Calculated properties

Crystal  Case  Functional  Remark  Result
α-cristobalite SiO2(101) with a single-silanol surface concentration of 4.9 × 10¹⁴ cm⁻²  reaction O-WF5* + H2S → O-WF4(SH)* + HF (co-reactant's ligand exchange; following O-H* + WF6 → O-WF5* + HF; the grafted W is bonded to one O of the surface), calculated in a cell of 1.63 square nanometers  HSE06-D3(BJ)//r²SCAN+rVV10 with a ωB97M-V cluster correction  not checked against measurements  initial-state adsorption energy ΔE_ads (negative if energetically favourable) -0.40 eV; ΔE from infinitely separated reactants to infinitely separated products 0.71 eV; E(adsorbed products before desorption) − E(separated reactants) 0.29 eV; desorption energy of the gas-phase product 0.42 eV
otherwise H-passivated Si(110) surface  reaction Si3H8(g) → Si2H5* + SiH3* (dissociative adsorption) at two top atoms that face each other across a trough (bare Si and bare Si), cell cross-section 1.25 nm² parallel to the surface  RPBE//r²SCAN+rVV10  not checked against measurements  binding energy before reaction (negative if bound) 0.38 eV; reaction energy from separated reactants to product -1.48 eV